First-principles data

| Compound | Symmetry | Theory | r2SCAN electronic dielectric constant |
|---|---|---|---|
| ordered Ga<sub>0.75</sub>Al<sub>0.25</sub>P | P-43m | r2SCAN | 8.83 |
| SrTa<sub>2</sub>O<sub>6</sub> | Pnma | r2SCAN | 4.47 |